Computed values

monoclinic TaHfGdO6 [P21/c, monoclinic] / DFT-r2SCAN / bulk elastic modulus 153 GPa
Mn2Fe6GeAs7 [Pm] / DFT-r2SCAN / enthalpy of formation -0.1 eV/atom
tetragonal Y13N15 [P4/mmm, tetragonal] / DFT-r2SCAN / ρ_calc 5.33 g cm⁻³ / energy relative to the most stable decomposition products 46 meV/atom / crystal binding energy relative to isolated atoms 6.25 eV/atom
trigonal Mg6Sc15B18F2 [P31m, trigonal] / DFT-r2SCAN / atomic volume 14 Å³ per atom
monoclinic ZrHfSe4 [C2/c, monoclinic] / DFT-HSE06 / theoretical lowest direct bandgap 1.11 eV
IrMoO4 [P2/c] / r2SCAN+U / ρ_calc 8.88 g cm⁻³ / N(E_F) 0.141 per eV per atom
orthorhombic NbTi4ZrNaSi10As2 [Amm2, orthorhombic], He_i defect / DFT-PBEsol / M_tot(host cell + one He atom) − M_tot(host cell) 0.00 Bohr magnetons
orthorhombic MoWZr(121) [Imma, orthorhombic] / DFT-r2SCAN / work function Φ 3.9 eV
cubic MnMg6O8 [Fm-3m, cubic] / r2SCAN+U / bulk elastic modulus 152 GPa
CuGa [Pnma] / DFT-r2SCAN / enthalpy of formation 0.0 eV/atom
tetragonal Mg4K3Cs2F13 [I4/mmm, tetragonal] / r2SCAN+rVV10 / net magnetization 0.0 μB per atom
α-Mg2C3 / DFT-HSE06 / theoretical lowest direct bandgap 3.51 eV
LiCu2NbS4 [P31] / DFT-r2SCAN / enthalpy of formation -0.9 eV/atom
monoclinic SnNi2Te3 [P21, monoclinic] / DFT-r2SCAN / modulus of rigidity 44 GPa / Young's modulus (Y) 111 GPa
LaCoGa [P4/nmm], (001) surface / DFT-r2SCAN / work function Φ 2.2 eV
HfNb4C3NH [Cm], (103) surface / DFT-r2SCAN / E_surf 1.8 J/m²